Computed values

Calculations on the rhodium interstitial (Rh$_{i}$) in WN (Pm$\bar{3}$m) with RPBE on r2SCAN geometries (remark: not checked against measurements) yield a dissolution energy of Rh, referenced to bulk Rh of 2.62 eV.